Simulation summary

Al$_{3}$Ru$_{2}$ in I4/mmm, no. 139, vacancy-mediated migration of silicon, substituting for Al, as a complex with a vacant Al site; PBEsol on r2SCAN geometries (remark: the same calculation in r2SCAN missed its lab check); diffusion activation energy at constant vacancy concentration 1.14 eV
RhSi (rhodium silicide) in Pnma, no. 62, vacancy-mediated migration of cobalt, substitutional on the Si site, paired with a Si vacancy, b < a < c setting; PBEsol on r2SCAN geometries (remark: the same calculation in r2SCAN missed its lab check); diffusion activation energy at constant vacancy concentration 0.39 eV
MoN (molybdenum mononitride) in Pnma, no. 62, vacancy-mediated migration of scandium, on the Mo site, paired with a V_Mo, axes b < c < a; optB86b-vdW on r2SCAN geometries (remark: the same calculation in r2SCAN missed its lab check; the perfect host can distort, which makes this less sure; a structure wasn't relaxed in its final electronic state); diffusion activation energy at constant vacancy concentration 2.73 eV
AlSc in Pm-3m, no. 221, vacancy-mediated migration of iridium, substituting for Sc, as a complex with a vacant Sc site; r²SCAN (remark: this method missed its lab check; may not be converged with the cell's size); diffusion activation energy at constant vacancy concentration 1.23 eV
WC (tungsten carbide) in P-6m2, no. 187, vacancy-mediated migration of zirconium, substituting for W, as a complex with a vacant W site; PBEsol on r2SCAN geometries (remark: the same calculation in r2SCAN missed its lab check; may not be converged with the cell's size); diffusion activation energy at constant vacancy concentration 3.34 eV
Ti$_{2}$N (dititanium nitride) in P4$_{2}$/mnm, no. 136, vacancy-mediated migration of hafnium, substituting for Ti, as a complex with a vacant Ti site; r²SCAN (remark: this method missed its lab check); diffusion activation energy at constant vacancy concentration 2.28 eV
AlIr in Pm-3m, no. 221, vacancy-mediated migration of tin, begun from Sn on an Ir site and an Ir vacancy, lowest pair configuration with Sn relocated to an Al site; RPBE on r2SCAN geometries (remark: the same calculation in r2SCAN missed its lab check; may not be converged with the cell's size); diffusion activation energy at constant vacancy concentration 3.51 eV
V$_{2}$N (divanadium nitride) in P-31m, no. 162, vacancy-mediated migration of potassium, V-site substitutional–vacancy pair, vacancy also on the V site; optB86b-vdW on r2SCAN geometries (remark: the same calculation in r2SCAN missed its lab check); diffusion activation energy at constant vacancy concentration 1.72 eV
Al$_{3}$Ni$_{2}$ in P-3m1, no. 164, vacancy-mediated migration of gold, substituting for Al, as a complex with a vacant Al site; r²SCAN (remark: this method missed its lab check); diffusion activation energy at constant vacancy concentration 0.83 eV
RuSi in Pm-3m, Cu migration by the vacancy mechanism, on Ru's site, paired with a vacancy of Ru; optB86b-vdW on r2SCAN geometries (remark: the same calculation in r2SCAN missed its lab check; an upper bound); diffusion activation energy at constant vacancy concentration 3.30 eV
NbC in Fm-3m, Ga migration by the vacancy mechanism, on C's site, paired with a vacancy of C; optB86b-vdW on r2SCAN geometries (remark: the same calculation in r2SCAN missed its lab check); diffusion activation energy at constant vacancy concentration 2.86 eV
AlMo$_{3}$ in Pm-3n, no. 223, vacancy-mediated migration of tantalum, substituting for Mo, as a complex with a vacant Mo site; optB86b-vdW on r2SCAN geometries (remark: the same calculation in r2SCAN missed its lab check; an upper bound); diffusion activation energy at constant vacancy concentration 3.39 eV
TiSi (titanium monosilicide) in Pnma, no. 62, vacancy-mediated migration of scandium, on the Ti site, paired with a V_Ti, axes b < c < a; PBEsol on r2SCAN geometries (remark: the same calculation in r2SCAN missed its lab check); diffusion activation energy at constant vacancy concentration 3.21 eV
CoSi$_{2}$ (cobalt disilicide) in Fm-3m, no. 225, vacancy-mediated migration of iridium, begun from Ir on an Si site and an Si vacancy, lowest pair configuration with Ir relocated to an Co site; RPBE on r2SCAN geometries (remark: the same calculation in r2SCAN missed its lab check; an upper bound; a lower path may be missing); diffusion activation energy at constant vacancy concentration 1.58 eV
ZrB$_{2}$ (zirconium diboride) in P6/mmm, no. 191, vacancy-mediated migration of chromium, substituting for Zr, as a complex with a vacant Zr site; PBEsol on r2SCAN geometries (remark: the same calculation in r2SCAN missed its lab check; may not be converged with the cell's size); diffusion activation energy at constant vacancy concentration 5.02 eV
NbN (niobium mononitride) in P-6m2, no. 187, vacancy-mediated migration of nickel, substituting for N, as a complex with a vacant N site; r²SCAN (remark: this method missed its lab check); diffusion activation energy at constant vacancy concentration 2.01 eV